- Zn7GaAl4 (space group P-3m1): r²SCAN absorption of a small sphere in water (400 to 700 nm) 4.6 μm²/μm³, absorption of a small sphere in water (700 to 1350 nm) 1.1 μm²/μm³
- CaPt₄Sn (space group F-43m, #216): r²SCAN absorption of a small sphere in water (400 to 700 nm) 13 μm²/μm³, absorption of a small sphere in water (700 to 1350 nm) 3.9 μm²/μm³
- double perovskite Br₆Cs₂NaSc: r²SCAN + SOC r2SCAN gap with the coupling 3.46 eV
- IO₈P₂Rb (space group C2/m, #12): r²SCAN volume 15.6 Å³ per atom
- BaCr₁₀S₁₆ (space group P-1, #2): r²SCAN elastic constant (C11) 148 GPa, elastic constant (C12) 31.8 GPa, elastic constant (C13) 33.7 GPa, elastic constant (C22) 111 GPa, elastic constant (C23) 37.7 GPa, elastic constant (C33) 98.5 GPa
- MgNiO₁₂P₄ (space group C2/c, #15): r²SCAN+U shifted to the HSE06 gap refractive index at 589 nm (nearly perpendicular to the bc plane) 1.61, refractive index at 589 nm (along b) 1.62, refractive index at 589 nm (at 9° from c) 1.64
- AgNiZn₆ (space group P4/mmm, #123): r²SCAN interband ε2 (3 eV) 12, interband ε2 (5 eV) 4.3
- ordered Cs₀.₅Li₀.₅ZnH₃ (space group C2/c, #15): HSE06 calculated band gap 4.60 eV